Computed values

Task: estimate the HSE06@PBE result for HfSi2O6 (C222) (at 20 GPa).
Answer: calculated bandgap 3.85 eV

Q: What does r²SCAN give for Fe5PdNi6 (Cmmm) (-4.5% uniaxial strain along [100])?
A: The magnetic moment per atom is 1.56 Bohr magnetons per atom.

Q: What does SevenNet-l3i5 (machine-learned potential) give for BaSnHf2O6 (Fm-3m)?
A: The bulk elastic modulus is 160 GPa.

Q: What does PET-OMAD-S (machine-learned potential) give for Hg5Al2 (C2/c)?
A: The cell volume per atom is 22.0 Å³ per atom.

Task: estimate the PBEsol result for Lu5BiSe4 (Immm).
Answer: frequency of the lowest Γ-point optical mode (negative values denote imaginary frequencies) 33.57 cm-1

Task: estimate the PBE result for HfV2Sn3 (Cmcm).
Answer: cell volume per atom 20.2 Å³ per atom

Q: What does PET-OMAD-S (machine-learned potential) give for Ti2MoGe2Si4 (C222) (remark: without LO-TO splitting)?
A: The maximum zone-center phonon frequency (no LO-TO splitting) is 391 cm-1.

Task: estimate the SG4 result for LaZrN2 (R-3m).
Answer: calculated bandgap 0.00 eV